With r²SCAN, we obtain for neutral interstitial H in SrMg2Pd [Cmcm, no. 63] (32-atom supercell) a max. displacement of host atoms of 0.098 angstrom.
Calculations on a neutral Ag vacancy (site 1 of 2) in Ag2SiTe3 [P21/c] (24-atom cell, from the pure elements) with PBEsol yield a defect formation energy of 0.5 eV.
With HSE06, we obtain for a neutral As-on-Al antisite (next to 4 As) in InAlPAs [Pmm2, no. 25] (32-atom supercell) a calculated largest spacing between adjacent energy levels near the Fermi level of 0.516 eV and a calculated HOMO-LUMO gap of 0.516 eV.
Calculations on the (010) surface of CdNiF4 [Cmmm] (10.4 Å film) with N12-SX yield a CBM depth below vacuum of 4.4 eV.
Calculations on the (10-10) facet of Co5Pd [P-3m1, no. 164] (6.6 Å thick layer) with r²SCAN yield a vacuum work function of 4.6 eV.
With LDA, we obtain for a neutral H interstitial in PH4Br [P4/nmm] (48-atom cell, from the pure elements) (remark: doubtful: it includes the strain energy of another functional's geometry) a defect formation energy of 2.7 eV.
Calculations on Si on the Sn site in BeAg2SnS4 [I-42m, no. 121] (site fraction 1/4) with PET-MAD-S 1.6 (machine-learned potential) yield a ΔE_sub of -0.6 eV.
Calculations on the (100) facet of CdSnZn2Te4 [C2/m, no. 12] (13.7 Å thick layer) with optPBE-vdW yield a calculated E_gap of 0.0 eV.
With GW (G0W0 from r2SCAN), we obtain for the (10-10) surface of BaTiV2O8 [P-3m1] (9.5 Å film) a calculated direct gap E_g,dir of 5.666 eV.
Calculations on the (10-10) facet of TiAl2 [P63/mmc, no. 194] (4.4 Å thick layer) with BEEF-vdW yield an average DOS within approximately ±0.2 eV of the Fermi level of 1.028 states/eV per atom.
Calculations on a neutral Co vacancy in LuCoH3 [Cmcm] (30-atom cell) with PBEsol yield an average DOS within approximately ±0.4 eV of the Fermi level of 0.271 states/eV per atom, a spin polarization near the Fermi level of 2.56 %, a total magnetic moment per cell of 0.810 Bohr magnetons and a maximum local spin moment of 0.317 Bohr magnetons.
With HSE06, we obtain for Cd on the Sb site in Au5AgSb [P4/mmm, no. 123] (site fraction 1/4) an average DOS within approximately ±0.4 eV of the Fermi level of 0.291 states/eV per atom.
Calculations on a neutral Cu monovacancy (site 2 of 3) in Cu6NbWTe8 [P-4m2, no. 115] (32-atom cell, chemical potentials of the pure elements) with HSE06 (remark: doubtful: it includes the strain energy of another functional's geometry) yield a defect formation energy of 0.1 eV.
Calculations on a neutral In monovacancy (site 4 of 6) in In6AlP6As [R3m, no. 160] (42-atom supercell) with r²SCAN (remark: doubtful: the moment doesn't fit the electron count, so bands are partly filled on this k-mesh) yield a total magnetic moment per cell of 2.111 Bohr magnetons and a maximum local spin moment of 0.475 Bohr magnetons.
Calculations on Al5P3AsSb [R3m, no. 160] with HSE06 yield an atomic volume of 23 Å^3/atom.
Calculations on a free-standing 2D crystal of WMo2Se3Te3 [Cm, no. 8] (1L nanosheet) with r2SCAN+D3(BJ) yield a direction-averaged hole mass m_h (harmonic mean) of 0.569 m₀.